Calculated properties

Crystal, Space group, Case, Functional, Remark, Result
monoclinic HfO2, P21/c, "Mg on Hf's site next to Mg on Hf's site, charge -2, atom: Mg with 7 O at 2.02 to 2.33 Å, part of the defect", r2SCAN meta-GGA, -, ground-state q_Bader(Mg) 1.71 e
hexagonal TaN, P-6m2, substitutional magnesium on the tantalum site (Mg_{Ta}), r2SCAN meta-GGA, -, QTAIM atomic charge q(Mg) 1.69 e; Mg magnetic moment 0.03 μB; relaxation volume ΔV_rel -0.5 Å^3; shortest Mg-N interatomic distance 2.27 Å; shortest Mg-Ta interatomic distance 2.86 Å
interstitial Mg in amorphous Y2O3, -, "q = 0, average of the lowest-energy sites of the cells", r2SCAN meta-GGA, a learned potential made the glass; charge or spin leaves the guest in some cells, electrons lost by Mg according to Bader charge analysis 1.73 e; net spin moment 0.0 μB
interstitial Mg in amorphous ZrSiO4, -, "defect charge +2, ensemble average over cells", r2SCAN meta-GGA, a learned potential made the glass, Bader atomic charge of Mg at the TS of the hop 1.76 e; net spin moment at the transition state of migration 0.0 μB; distance between Mg and the closest neighboring atom in the activated state of migration 1.94 Å; glass strain energy at the top of the migration barrier 2.50 eV